DFT results

Formula & Symmetry & System & Method & Result \\
\hline
LaBiO4 & C2/c & - & DFT-r2SCAN & computed E$_P$ at the smallest direct gap 0.25 eV \\
rhombohedral lead scandium niobate & No. 146 & - & DFT-r2SCAN & computed E$_P$ at the smallest direct gap 1.93 eV \\
W$_{15}$Te$_6$Se$_{10}$S$_{14}$ & No. 174 & gap: HSE06, wavelength: 589, thickness: 500 & r²SCAN+rVV10 & computed E$_P$ at the smallest direct gap 0.00 eV \\
TiVO3 & Pna21 & - & r²SCAN+U & computed E$_P$ at the smallest direct gap 0.00 eV; computed absorption onset relative to the band gap 0.12 eV; birefringence Δn at 589 nm 0.251; real part of the complex refractive index at 589 nm 2.32 \\
Cs$_8$Cd$_9$Te$_{15}$ & No. 8 & gap: HSE06, wavelength: 589, thickness: 500 & r²SCAN+rVV10 & computed E$_P$ at the smallest direct gap 0.35 eV \\
V2WO6 & P42/mnm & - & r²SCAN+U & computed E$_P$ at the smallest direct gap 0.00 eV; computed absorption onset relative to the band gap 0.13 eV; birefringence Δn at 589 nm 1.957; real part of the complex refractive index at 589 nm 3.20 \\
K$_2$ReN$_3$ & No. 63 & - & DFT-r2SCAN & computed E$_P$ at the smallest direct gap 0.03 eV; computed absorption onset relative to the band gap 0.44 eV \\
Ga$_4$Ge$_2$As$_4$H$_5$BrCl$_4$ & No. 156 & - & DFT-r2SCAN & computed E$_P$ at the smallest direct gap 0.54 eV \\
molybdenum dichloride dioxide & No. 36 & - & DFT-r2SCAN & computed E$_P$ at the smallest direct gap 0.00 eV \\
Ag2WO4 & Pnnm & - & DFT-r2SCAN & computed E$_P$ at the smallest direct gap 0.00 eV \\